First-principles data

crystal; symmetry; case; observed; theory; remark; result
AuPd4In; P3m1; -; -; OFR2; -; enthalpy of formation -0.1 eV/atom
Hf3N4 (hafnium nitride); C2/m; -0.75% biaxial strain parallel to (001); "unstrained Hf3N4 (cubic Th3P4 type, I-43d): band gap 1.8 eV (nearly direct; spectroscopy combined with theory, soft X-ray spectroscopy)"; PBEsol; -; calculated smallest direct gap 0.874 eV
half-Heusler PdZrGe; -; -; -; vdW-DF2; -; lowest Γ-point phonon frequency excluding acoustic modes (imaginary reported as negative) 163.1 cm⁻¹
In2NP; Pmn21; -; -; PBEsol; -; average volume per atom 20 Å³/atom
LaZrCo2Si2 (lanthanum zirconium cobalt silicide); P-3m1; -2% biaxial strain parallel to (0001); -; HSE12s+SOC; -; calculated Eg 0.0 eV
CuNb2Sb3 (copper niobium antimonide); P-4m2; -; -; LDA; -; average volume per atom 19 Å³/atom
ScInS2; R-3m; -; -; PBEsol; without LO-TO splitting; ω_max(Γ) 316 cm⁻¹
VWS3Te; P3m1; -; -; HSE03; -; maximum atom-resolved spin moment 1.227 μ_B
ZrPd2P2 (zirconium palladium phosphide); P-3m1; -; -; HSE06; -; average volume per atom 16 Å³/atom
Ru-Ni-Mg-Ga compound RuNiMgGa; F-43m; -; -; HSE06; -; "elastic modulus C44 105.2 GPa; VRH Poisson's ratio 0.263; polycrystalline longitudinal sound velocity 5.923 km/s; transverse acoustic velocity vT in polycrystalline form 3.361 km/s; elastic-constant Debye temperature TD 470.6 K"
Ti2GaGe3; Amm2; -; -; r2SCAN; -; average volume per atom 16 Å³/atom
CaScS2 (calcium scandium sulfide); P63/mmc; at the lattice parameters of CaYS2; -; r2SCAN; -; ρ(300 K) 46 micro-ohm cm